- orthorhombic Sn$_3$Co$_2$Fe$_2$Cu$_2$Ge in Pmm2: DFT-PBEsol energy of mixing ΔE$_{mix}$ (reference states: CuFeCoGe$_2$ and CuFeCoSn$_2$, both in space group Pmma) 19.11 meV/atom, isotropic Poisson ratio (VRH) 0.279, longitudinal sound velocity v$_l$ (polycrystalline) 5.101 km s⁻¹, aggregate shear-wave velocity V$_S$ 2.823 km s⁻¹, Debye temperature Θ$_D$ from the average sound velocity 384.8 K
- orthorhombic SnCoFeCuGe in Pmma: DFT-r2SCAN (remark: doubtful: the cell and its end members may not have kept one structure) energy of mixing ΔE$_{mix}$ (reference states: CuFeCoGe$_2$ and CuFeCoSn$_2$, both in space group Pmma) -9.137 meV/atom